[r2SCAN+D3(BJ)] LaYGa2Al2 in P-3m1, neutral La vacancy, 24-atom cell, from the pure elements: formation enthalpy = 4.6 eV
[DFT-PBEsol] V₁₅Rh in Pm3̄m, #221, Rh_V[0] (site 2 of 4), in the rhodium-rich limit, using a cell of 32 atoms: formation enthalpy = -1.7 eV
[optB88-vdW] ordered Sn₀.₁₂₅Ge₀.₃₁₂₅Si₀.₅₆₂₅ in P1, #1, v_Sn[0] (next to 1 Ge and 3 Si), vs. pure elements, 32 atoms/cell (remark: doubtful: it includes the strain energy of another functional's geometry): formation enthalpy = 0.9 eV
[DFT-HSE06] Sc₂GeO₅ in C2/c, #15, v_Sc[0] (site 3 of 3), vs. pure elements, 48 atoms/cell: formation enthalpy = 15.7 eV
[DFT-PBEsol] Zr₆CoSe₂ in P31m, #157, Seᵢ[0], vs. pure elements, 27 atoms/cell: formation enthalpy = 1.9 eV
[MACE-MPA-0 (machine-learned potential)] Sc₂CuAl in P4/mmm, #123, v_Cu[0], vs. pure elements, 32 atoms/cell: formation enthalpy = 1.1 eV
[DFT-PBEsol] AgSeO₃, v_Se[0] in a sheet, vs. pure elements, 20 atoms/cell: formation enthalpy = 4.4 eV
[DFT-r2SCAN] Ti₂Rh₉Zn in P4/mmm, #123, v_Zn[0], vs. pure elements, 48 atoms/cell: formation enthalpy = 2.4 eV
[optB88-vdW] Ba₂GeBi₅ in I4mm, #107, v_Bi[0] (5-fold site), vs. pure elements, 32 atoms/cell (remark: doubtful: it includes the strain energy of another functional's geometry): formation enthalpy = 0.7 eV
[r2SCAN+D3(BJ)] lithium triniobate in P1, #1, v_Nb[0] (site 3 of 3), vs. pure elements, 36 atoms/cell (remark: doubtful: it includes the strain energy of another functional's geometry): formation enthalpy = 13.6 eV
[SevenNet-l3i5 (machine-learned potential)] Y₂ZrN₃ in I4/mmm, #139, v_Zr[0], vs. pure elements, 30 atoms/cell: formation enthalpy = 2.7 eV
[MACE-MPA-0 (machine-learned potential)] hP16-tungsten triboride, v_B[0], in the boron-rich limit, using a cell of 48 atoms: formation enthalpy = 1.0 eV